{"compound": "AlGa2N3", "space_group": "Immm, #71", "method": "PBEsol", "volume [Å³ per atom]": 9.0}